Compound  Symmetry  Method  V/N [Å³ per atom]
AgY$_5$SeS$_3$  Cm, no. 8  PET-MAD-S 1.6 (machine-learned potential)  22.8
Al$_3$GaIn$_3$N$_7$  Cm, no. 8  PET-OMAD-S (machine-learned potential)  12.6
Ni$_3$Pt$_3$Co  Imm2, no. 44  EAM (force field)  12.5
FeSi4P4  P1  SevenNet-l3i5 (machine-learned potential)  16.0